Computed values

transition-state theory on HSE06-D3(BJ)//r²SCAN+rVV10 (no better than guessing on published processes) predicts that the initial uptake of SiCl4 with no inhibitor on clean Si(100)-p(2×2) with buckled dimers vs. amorphous Al2O3 with 7.2 OH/nm² (precursor supplied at 10 Pa) (remark: r2SCAN+rVV10 missed its lab check on sticking probabilities; first steps on ideal surfaces, not a film's selectivity; one patch of a glass that a learned potential made; the slab has a lower form; this approach missed its lab check on selectivity; uptake on Al2O3 may be too high; uptake on bare Si may be too low) has a log10 S at 400 °C (S being the uptake rate on bare Si divided by that on Al2O3) of -2.0, a log10 S at 500 °C (S being the uptake rate on bare Si divided by that on Al2O3) of -1.9 and a log10 S at 600 °C (S being the uptake rate on bare Si divided by that on Al2O3) of -1.8.